Computed values

Formula  System  Method  Remark  Result
Si nitride Si-N bond cleavage by HF2⁻ (SiF3-NH2 cluster, aqueous phase)  1 M etchant, 3 more waters treated explicitly, associative channel  ωB97M-V/C-PCM//B3LYP-D4  this method missed its lab check  Gibbs energy of the reactant complex relative to the separated reactants (25 °C) 33.7 kJ/mol; Gibbs energy of the first intermediate relative to the separated reactants (adduct, 25 °C) -16.9 kJ/mol; Gibbs energy of the second transition state relative to the separated reactants (2 H transfers, 25 °C) 3.4 kJ/mol; Gibbs energy of the second intermediate relative to the separated reactants (adduct, 25 °C) -33.0 kJ/mol; Gibbs energy of the third transition state relative to the separated reactants (Si-O forms, 25 °C) -23.8 kJ/mol; Gibbs energy of the third intermediate relative to the separated reactants (adduct, 25 °C) -71.6 kJ/mol
the reaction Co(CH2CHCH2)* → Co(CH2CHCH)* + H* on Al/Co-terminated CoAl(110)  -  r2SCAN+rVV10//rev-vdW-DF2  the same calculation in rev-vdW-DF2 missed its lab check; the energy of spin polarization is rev-vdW-DF2's; the program warned about an electronic state; may be too high, as its change with spin is borrowed; the slab's lower magnetic state isn't used  activation barrier from the adsorbed reactant 0.43 eV
gas-phase dissociative ionization e⁻ + RuCpEt(CO)2 → RuCpEt(CO)⁺ + CO + 2 e⁻  -  PBE0-D3(BJ)//ωB97X-D3(BJ)  not checked against measurements  thermochemical threshold energy at 0 K 8.68 eV
gaseous Ni(CO)2(thf)⁻  doublet, in loosely held pieces, anion of: dicarbonyl(tetrahydrofuran)nickel  ωB97X-D3(BJ)  -  shortest Ni-C distance 1.764 Å
O1 Zn1  aluminum incorporated on the zinc sublattice complexed with a zinc vacancy, charge 0, spin 1/2, about C1 symmetry, nucleus: Zn with 4 O at 1.97 to 1.98 Å, 4.81 Å from the atom with the most spin  HSE06  the isotropic part lacks core polarization  principal ⁶⁷Zn hyperfine value (smallest in size) -0.98 MHz; principal ⁶⁷Zn hyperfine value (middle in size) -1.89 MHz; principal ⁶⁷Zn hyperfine value (largest in size) -2.06 MHz
solid B3N3H3Br3 (SMILES BrB1NB(Br)NB(Br)N1)  molecular crystal, SG Pnma, 4 f.u./primitive cell  r2SCAN+rVV10//rev-vdW-DF2  the same calculation in rev-vdW-DF2 missed its lab check on differences between like compounds; melting and decomposition are ignored  log10 of the vapor pressure in Pa (25 °C) -1.1; log10 of the vapor pressure in Pa (50 °C) 0.1; log10 of the vapor pressure in Pa (100 °C) 2.1; log10 of the vapor pressure in Pa (150 °C) 3.5; sublimation temperature at a vapor pressure of 1 Torr 375 K
TaN(10-11) surface reaction CH3C(CH2)CH2* → CH3C(CH)CH2* + H* (ε phase, N-terminated slab)  -  harmonic transition-state theory on RPBE//rev-vdW-DF2  -  log10 of the forward rate constant in s⁻¹ (200 °C) 7.4; log10 of the forward rate constant in s⁻¹ (300 °C) 8.6; log10 of the forward rate constant in s⁻¹ (400 °C) 9.5; log10 of the backward rate constant in s⁻¹ (300 °C, per site at unit coverages) 2.2
clean (110) facet of W  Mo(C6H6)2 adsorbed on a full inhibitor layer of acetic acid (bound by AcOH → C2H3O2* + ½ H2; 7.4 per nm²), in-plane cell area 1.48 nm²  transition-state theory on optB88-vdW//r2SCAN+rVV10  not checked against measurements; a structure isn't fully relaxed; with estimated vibrations  log10 of the rate constant of molecular desorption in s⁻¹ (150 °C) 11.4; log10 of the rate constant of molecular desorption in s⁻¹ (250 °C) 12.4; log10 of the rate constant of molecular desorption in s⁻¹ (350 °C) 13.0
A-type La2O3  carbon incorporated on the lanthanum sublattice, charge +3, spin 1, about C1 symmetry, nucleus: La with 7 O at 2.35 to 2.77 Å, 2.77 Å from the atom with the most spin  HSE06  a lower, rearranged state exists; not fully relaxed; the isotropic part lacks core polarization  isotropic ¹³⁹La hyperfine coupling a -10.4 MHz; axial ¹³⁹La hyperfine coupling b (A∥ = a + 2b) 0.80 MHz
wurtzite Al0.67Sc0.33N alloyed with Zn at 2.08% of the metal sites and O at 2.08% of the non-metal sites  σ = 0, single SQS configuration, Al31Sc16ZnN47O  LDA  -  longitudinal sound speed along c at open circuit 8.40 km/s
Ga1 P1  magnesium interstitial defect, +2 charge state, 1 × 10²⁰ defects per cm³, excluding phonon scattering by free carriers  r2SCAN + T-matrix and Boltzmann transport  this method missed its lab check on dopants that give free carriers; the defect's scattering is probably a little low  lattice thermal conductivity at 200 K 86.9 W/(m K); lattice thermal conductivity at 400 K 45.5 W/(m K); lattice thermal conductivity at 600 K 30.9 W/(m K)
sublimation 1/3 Ga3(NMe2)3H6(s) → GaC2H8N(g)  molecular solid crystallizing in P21/c, primitive cell containing 4 formula units  rev-vdW-DF2  this method missed its lab check on differences between like compounds; probably too high, as the crystal has no thermal expansion or disorder  sublimation entropy at 298 K and 1 bar 191 J/(mol K)